DFT results

| compound | space group | theory | remark | energy of mixing from TlNbOBr4 and TlTaOBr4 in the C2 structure [meV/atom] |
|---|---|---|---|---|
| Tl2TaNbO2Br8 | P1 | r2SCAN+rVV10 | doubtful: it includes the strain energy of another functional's geometry | 1.867 |